DFT results

We ran SOGGA on Au3Ag4 (Immm) (+3.6% uniaxial strain along [010]) and found that its density of states within about 0.2 eV of the Fermi energy is 0.245 states/eV per atom, its ΔE vs. the undeformed cell is 4.669 meV per atom and its σ (uniaxial, tension positive) is 2.644 GPa.
When MgIr3 (Imm2, no. 44) is calculated with GGA-PBEsol, the density of states within about 0.2 eV of the Fermi energy is 0.469 states/eV per atom and the ⟨vF⟩ is 5.517 10⁵ m/s.